Sr2Rh3PtGa4 (P-4m2, no. 115) by r2SCAN -> average volume per atom 19.1 Å3/atom
Na2PuO3 (C2/c) by r2SCAN+U -> magnetic moment per atom 0.00 μB/atom
EuAgSeF (P4/nmm) by r2SCAN -> Pugh's ductility index (B/G) 2.21, speed of longitudinal sound waves 3.63 km/s, sound velocity v_T (shear mode) 1.93 km/s, mean acoustic wave velocity 2.15 km/s, characteristic Debye temperature Θ 237 K, minimum lattice thermal conductivity 0.57 W m⁻¹ K⁻¹
NbVMoRu (F-43m, no. 216) by r2SCAN -> density of states at the Fermi level 0.38 per eV per atom